Simulation summary

The initial uptake of (cyclopentadienyl)tris(dimethylamido)hafnium after the inhibitor benzenethiol (100 Pa; a full layer wherever it stays) on bare W(110) versus amorphous SiO2 with 4.1 OH per nm² (precursor at 10 Pa) was studied in transition-state theory on optB88-vdW//r²SCAN+rVV10 (no better than guessing on published processes) (remark: r2SCAN+rVV10 missed its lab check on sticking probabilities; first steps on ideal surfaces, not a film's selectivity; one patch of a glass that a learned potential made; the slab has a lower form; this approach missed its lab check on selectivity; uptake on W(110) is rough), where its log10(R_W(110)/R_SiO$_2$) for uptake at 150 °C equals -6.1, its log10(R_W(110)/R_SiO$_2$) for uptake at 250 °C equals -7.0 and its log10(R_W(110)/R_SiO$_2$) for uptake at 350 °C equals -7.6.